Computed values

diiron silicide (space group P6$_{3}$/mmc), at 1.5 gigapascals by DFT-PBEsol => a-axis lattice constant 3.961 Å, lattice constant c 4.815 Å, ρ$_{calc}$ 7.098 g/cc, mean NN distance 2.327 Å, shortest bond length from Si to its first coordination sphere 2.287 Å, distance from silicon to the furthest atom in its first coordination sphere 2.584 Å [experimental value: Fe2Si (phase not stated) at ambient pressure: density 7 g/cm³]
MoSeTe, atomically thin sheet by DFT-HSE06 => electron affinity (EA) 3.7 eV